Simulation summary

Q: What does RPBE on rescaled rev-vdW-DF2 geometries give for substitutional In at a top-layer Si site of Co/Si-terminated CoSi2(110) (remark: the same calculation in rev-vdW-DF2 missed its lab check on pure metals)?
A: The substitutional impurity formation energy (μ_In set by gaseous InH3 minus 3/2 H2, μ_Si by bulk solid Si) is -1.42 eV and the E_seg (vs. equivalent site 3.8 Å deep, negative when this site is preferred) is -1.67 eV.

Q: What does transition-state theory on HSE06-D3(BJ)//r2SCAN+rVV10 give for the etch step (*Ge)2(*GeH)Ge(SH) + HBr(g) → (*Ge)2GeBr(SH) + *GeH2 (HBr breaking the Ge-Ge dimer bond) on SH/H-terminated Ge(100)-(2×1), one SH and one H per dimer, with the SH groups all on one side of the row (site Ge coordinated initially by S (2.26 Å) plus Ge (2.45, 2.46, 2.50 Å), 1.28 nm² surface cell) (remark: r2SCAN+rVV10 missed its lab check on barriers; a lower path may exist)?
A: The log10 of the pseudo-first-order rate constant in s⁻¹ per free site, from the gas at 1 Torr and 25 °C is -12.3, the log10 of the pseudo-first-order rate constant in s⁻¹ per free site, from the gas at 1 Torr and 250 °C is -5.8, the log10 of the pseudo-first-order rate constant in s⁻¹ per free site, from the gas at 1 Torr and 600 °C is -2.2, the log10 of the surface reaction rate constant in s⁻¹ at 25 °C, from the adsorbed state is -8.4, the log10 of the surface reaction rate constant in s⁻¹ at 250 °C, from the adsorbed state is 0.8 and the log10 of the surface reaction rate constant in s⁻¹ at 600 °C, from the adsorbed state is 5.7.

Task: estimate the r2SCAN result for a Re dopant on an Al site (Re(Al)) in ruthenium aluminide (RuAl) [Pm-3m] (rich limits from the elemental reference phases or the onset of spontaneous vacancy formation, neglecting secondary compound phases) (remark: not checked against measurements).
Answer: heat of solution of bulk rhenium at the Ru-rich limit -0.54 eV and heat of solution of bulk rhenium at the Al-rich limit 0.88 eV

Task: estimate the r2SCAN result for a Zn atom (bonded to 4 O; 3.79 Å from the defect) at interstitial H (charge -1; as H on metal; nearest metals Zn at 1.6 Å, Zn at 1.6 Å, Ga at 3.0 Å, Zn at 3.5 Å and Zn at 3.6 Å) in amorphous GaZnO_x (Ga/Zn = 1/2) (remark: such values missed their lab check; a learned potential made the glass; usually not the lowest form at this charge; includes a lasting rearrangement of the glass).
Answer: ⁶⁷Zn quadrupole coupling constant (C_Q) 22.7 MHz and EFG asymmetry parameter η 0.43

Task: estimate the HSE06 result for a Ni dopant on a Si site (Ni(Si)) in zinc-blende SiGe (an ordered alloy, charge -2, spin 1, about C3v symmetry, nucleus: Ge with 1 Ni at 2.33 Å and 3 Si at 2.39 to 2.41 Å, 2.33 Å from the atom with the most spin, mean of 3 alike) (remark: the isotropic part lacks core polarization).
Answer: ⁷³Ge A-tensor principal component with the smallest absolute value -30.9 MHz, ⁷³Ge A-tensor principal component (second largest in magnitude) -31.1 MHz and largest-magnitude principal value of the ⁷³Ge hyperfine tensor -34.8 MHz

Q: What does r2SCAN+rVV10//rev-vdW-DF2 give for Al(hfac)(CH3)2 adsorbed on Al/Cu-terminated θ-CuAl2(101) (hfac: hexafluoroacetylacetonate) (remark: the same calculation in rev-vdW-DF2 missed its lab check on binding energies; some starts fell apart, so it may be short-lived)?
A: The harmonic Gibbs free energy of adsorption at 10 Pa and 200 °C is -0.45 eV, the harmonic Gibbs free energy of adsorption at 10 Pa and 300 °C is -0.12 eV and the harmonic Gibbs free energy of adsorption at 10 Pa and 400 °C is 0.21 eV.

Task: estimate the HSE06 ΔSCF result for an Al atom (bonded to 5 O at 1.75 to 1.98 Å; 2.5 Å from the defect's centre; 2.0 Å into the amorphous Al2O3 from the interface) at an O vacancy with added 2 H (charge +2; 1.0 Å into the amorphous Al2O3 from the interface) in a stack of Al2O3-on-silicon system with (001) substrate orientation (remark: atoms' shifts narrowly missed their lab check; one small model of the interface; includes a wider rearrangement of the stack; the passivant doesn't stay bonded at the defect; the frozen core made Al's shifts 12% off in test molecules).
Answer: Al 2p binding energy shift relative to the average inside the defect-free amorphous Al2O3 0.19 eV

Task: estimate the PBEsol result for S migration by the interstitial mechanism in cubic Sc2O3 [Ia-3] (path: the lowest for long-range travel, charge +2) (remark: a rival form or path lies close; not checked against measurements).
Answer: activation volume for migration (positive when the barrier increases with pressure) -1.6 Å^3, strain derivative of the migration barrier for biaxial strain in the (001) plane (tensile positive), minimum over orientations -132 meV/%, strain derivative of the migration barrier for biaxial strain in the (001) plane (tensile positive), maximum over orientations 265 meV/%, minimum strain derivative of the migration barrier over orientations, uniaxial stress along [110] (tensile strain positive) -67 meV/% and max. dE_m/dε over orientations (uniaxial stress ∥ [110], tensile ε > 0) 105 meV/%

Q: What does LDA give for the antipolar Pbca phase of Hf0.5Zr0.5O2 with Al and Mo substituted on 12.5% and 6.25% of the cation sites, respectively (stress-free, Hf13Zr13Al4Mo2O64 SQS supercell, one configuration) (remark: not checked against measurements)?
A: The shortest cell edge in the pseudocubic setting is 4.920 Å, the length of the middle pseudocubic axis is 4.971 Å and the long-axis lattice parameter of the pseudocubic cell is 5.141 Å.

Q: What does HSE06 on r2SCAN geometries give for an O atom (bonded to 2 Ga and 1 Zn; 3.09 Å from the defect) at interstitial H (charge -1; as a hydroxyl; nearest metals Ga at 2.5 Å, Ga at 2.5 Å, Ga at 2.8 Å, In at 2.8 Å and In at 3.0 Å) in a-In–Ga–Zn–O with cation ratio In:Ga:Zn = 1:2:1 (remark: such values missed their lab check; a learned potential made the glass; it may ionize in a larger cell; metals trap two of the electrons, and in HSE06 such forms are almost never as stable as charge +1; includes a lasting rearrangement of the glass; the sign means little, as η is near 1)?
A: The ¹⁷O quadrupolar coupling constant C_Q is -4.62 MHz.

Task: estimate the DD-r2SCAN result for the vacancy–Sb complex (V(Si)–Sb(Si)) in diamond cubic silicon (global-minimum configuration found for each charge state) (remark: the spin is unsure).
Answer: (-/0) acceptor level above the valence band 0.74 eV, pressure coefficient of the (0/-1) transition level relative to the valence band maximum -27 meV/GPa and pressure coefficient of the (0/-1) transition level relative to the conduction band, as depth below the CBM 10 meV/GPa

Q: What does DD-r2SCAN give for the vacancy–Ga complex (V(N)–Ga(Al)) in wurtzite aluminum nitride [P63mc] (M_tot = 1 μ_B at q = +2, M_tot = 0 μ_B at q = +1) (remark: such values missed their lab check)?
A: The Franck–Condon relaxation energy in charge state +2 after a vertical transition from charge state +1 is 1.12 eV, the HR factor, q = +2, starting at the q = +1 geometry is 36, the effective phonon frequency ħΩ for charge state +2 in the +2/+1 configuration coordinate diagram is 27 meV, the Franck–Condon relaxation energy in charge state +1 after a vertical transition from charge state +2 is 1.24 eV, the HR factor, q = +1, starting at the q = +2 geometry is 33 and the effective phonon frequency ħΩ for charge state +1 in the +2/+1 configuration coordinate diagram is 33 meV.

Task: estimate the HSE06 on r2SCAN geometries result for Zn2SnO4 (P4122) doped with 3.1×10^21 cm^-3 Ta on Sn sites (25% substitution) (periodic neutral impurities, r2SCAN lattice of the undoped host, spin-orbit coupling neglected) (remark: not checked against measurements; the mass is rough, as the band is strongly mixed).
Answer: zone-folding-corrected Fermi velocity ratio vF(doped)/vF(undoped band) 0.85

Task: estimate the B3LYP-D4/C-PCM result for the breaking of the silicon-silicon bond in Si(OH)3-SiH(SiH3)2 (a molecular model of silicon) by the OH⁻ ion in water (microsolvated by 3 extra waters, 1 mol/L etchant, associative route) (remark: this method missed its lab check).
Answer: free-energy increase ΔG at 25 °C between the two states identified by ωB97M-V as setting the barrier 65.7 kJ mol⁻¹

Task: estimate the HSE06 on r2SCAN geometries result for an O atom (bonded to 2 In and 1 Ga; 3.43 Å from the defect) at an O vacancy holding one H (charge -1; as H on metal; the missing O was bonded to 2 In and 2 Ga; nearest metals In at 1.8 Å, Ga at 2.0 Å, In at 2.1 Å, Ga at 2.5 Å and Ga at 3.7 Å) in amorphous In-Ga oxide (In:Ga = 1:2) (remark: such values missed their lab check; a learned potential made the glass; metals trap two of the electrons, and in HSE06 such forms are almost never as stable as charge +1).
Answer: ¹⁷O quadrupolar coupling constant C_Q 6.40 MHz

Q: What does r2SCAN+rVV10 give for bare Cu(100) following sulfur adsorption, 15.8 × 10¹⁴ cm⁻² S added (simulation cell with a 1.01 nm² cross-section parallel to the surface) (remark: a rebuilt layer, which a real surface needn't reach; from a provisional projection)?
A: The ICOHP prior to modification, averaged over the intact Cu–Cu back bonds of a lifted surface Cu that ends up bound to 3 added S is -1.09 eV and the bond-averaged ICOHP of the back bonds to Cu left intact by the modification (modified surface, outwardly displaced surface Cu bound to 3 added S) is -0.66 eV.

Q: What does HSE06 on r2SCAN geometries give for an O atom (bonded to 3 Ga at 1.88 to 1.90 Å) in amorphous GaZnO_x (Ga/Zn = 1/1) (undefected host, quenched structure no. 3) (remark: such values missed their lab check; a learned potential made the glass)?
A: The ¹⁷O quadrupolar coupling constant C_Q is 5.50 MHz.

Task: estimate the r2SCAN molecular dynamics result for the recoil ejection of Al from the surface of (110)-oriented aluminum with 8.9 × 10¹⁴ oxygen atoms/cm² added to its bare surface (kick along the outward normal to Al, 2 Al-Al and 4 Al-O bonds to the surface, 0.49 Å below the highest atom, 0.90 nm² cell at 0 K, one trajectory at 15.51 eV recoil).
Answer: attractive force drawing Al back to the surface after 46.45 fs 1.95 eV/Å, attractive force drawing Al back to the surface after 55.45 fs 1.44 eV/Å, attractive force drawing Al back to the surface after 67.5 fs 0.93 eV/Å, attractive force drawing Al back to the surface after 80.78 fs 0.52 eV/Å and attractive force drawing Al back to the surface after 92.54 fs 0.36 eV/Å

Q: What does HSE06 ΔSCF on r2SCAN geometries give for an O atom (neighbours Ga at 1.80 Å (which has 4 O), Zn at 1.89 Å (4 O), Zn at 1.90 Å (4 O)) in amorphous GaZnO_x (Ga/Zn = 1/5) (undefected host, quenched structure no. 3) (remark: not checked against measurements; a learned potential made the glass)?
A: The ΔBE(O 1s) relative to the O mean in the defect-free film is -0.17 eV.

Q: What does r2SCAN molecular dynamics give for a recoiling Sb atom in GaSb [F-43m] (bonded to 4 Ga, 144-atom cell at 0 K, kicked about 3° off [110], 33° from pointing at a bonded neighbour, on a line that passes 0.2 Å from the Sb atom 4.3 Å ahead, one trajectory after a recoil of 15.7 eV)?
A: The displacement of the primary knock-on atom from its lattice site at 7.47 fs is 0.37 Å, the displacement of the primary knock-on atom from its lattice site at 12.12 fs is 0.59 Å, the displacement of the primary knock-on atom from its lattice site at 17 fs is 0.81 Å, the displacement of the primary knock-on atom from its lattice site at 25.07 fs is 1.14 Å, the displacement of the primary knock-on atom from its lattice site at 34.29 fs is 1.46 Å and the displacement of the primary knock-on atom from its lattice site at 50.88 fs is 1.96 Å.

Task: estimate the rev-vdW-DF2 result for adsorbed PH3 on bare Re(0001) (coverage 0.95 × 10¹⁴ cm⁻², molecular state) (remark: the same calculation in r2SCAN+rVV10 missed its lab check; at best metastable, as a reacted form is lower in r2SCAN+rVV10).
Answer: adsorption energy E_ads (negative = exothermic) -1.48 eV

Q: What does r2SCAN ΔSCF on r2SCAN+rVV10 geometries give for a C atom (bonded to H and 2 C, and to Ga of the surface) of intact adsorbed Pt(MeCp)Me3 on bare GaN(10-10) (coverage 1.01 per nm²) (remark: its lab check passed, but had no case like this; partly dissociated, with a bond stretched by over 18%; at best metastable, as a reacted form is lower)?
A: The EB(C 1s) (adsorbate-free surface E_vac = 0, calibrated to one experimental line) is 289.03 eV.

Q: What does ωB97X-D3(BJ) give for the protonolysis reaction TiH2Cl2(g) + H2(g) → TiH3Cl(g) + HCl(g)?
A: The entropy of reaction at 298 K and 1 bar is 18.8 J/(mol K) and the reaction zero-point energy change ΔE_ZPE is 1.8 kJ mol⁻¹.

Q: What does PBEsol give for the band of the up-and-down vibration of H bonded to three Ru (one mode per cell) at the reacting site after the step OMe* → H2C=O* + H* (earlier: OMe is adsorbed alone) on bare Ru(0001) (1.0 nm² cell) (remark: such values missed their lab check in r2SCAN+rVV10; the product may have lower forms)?
A: The wave number (harmonic) is 1216 cm⁻¹.